Calculated properties

* amorphous In-Ga-Zn-O (In:Ga:Zn = 10:1:1), In atom (bonded to 5 O at 2.08 to 2.22 Å), melt-quench model no. 3, without defects: r2SCAN with semicore states (remark: such values missed their lab check, which had only other elements; a learned potential made the glass) quadrupole coupling C_Q of ¹¹⁵In 127 MHz